First-principles data

Formula	Symmetry	Case	Functional	Mean lattice thermal conductivity at 300 K by the Boltzmann equation in a learned potential, with one element's mass changed [W/(m K)]	Lattice thermal conductivity in its best direction at 300 K by the Boltzmann equation in a learned potential, with one element's mass changed [W/(m K)]	Lattice thermal conductivity in its worst direction at 300 K by the Boltzmann equation in a learned potential, with one element's mass changed [W/(m K)]	Ratio of the best direction's lattice thermal conductivity to the worst's at 300 K by the Boltzmann equation in a learned potential, with one element's mass changed	Mean lattice thermal conductivity with one isotope of each element at 300 K by the Boltzmann equation in a learned potential, with one element's mass changed [W/(m K)]	Mean width of the phonons, as a share of their frequency, at 300 K by the Boltzmann equation in a learned potential, with one element's mass changed [%]
LiMnVO4	Cmcm	temperature: 300, mass of: Li, mass: 63.5	Boltzmann equation in PET-OMat, on a structure that the potential relaxed and DFT didn't, with Li's mass set to 63.5	2.73	3.10	2.09	1.48	2.77	5.12